Computed values

According to LDA (VWN), TaTiW₈ (P1̄) (remark: doubtful: it includes the strain energy of another functional's geometry) has a TiW₄–TaW₄ mixing energy (C2/m endmembers as reference) of -4.428 meV per atom.